Q: What does r2SCAN+rVV10 give for MgPdTe in No. 216?
A: The enthalpy of formation is -0.7 eV/atom.